Within RPBE ΔSCF on r²SCAN+rVV10 geometries, a surface Cu atom (bonded to 9 Cu, and to Cl of the adsorbate; level with the adsorbate-free surface's top heavy atom; one of 9 alike) beside reacted AsCl3 (split into As (on Cu) and 3 × Cl (on Cu)) on uncovered (111) face of copper (coverage 1.14 per nm²) (remark: its lab check passed, but had no case like this; other products may be lower) is found to have a Cu 2p3/2 binding energy (referenced to the Fermi level, calibrated to one measured line) of 932.60 eV and a Cu 2p3/2 relative binding energy (substrate line set to zero) of -0.21 eV.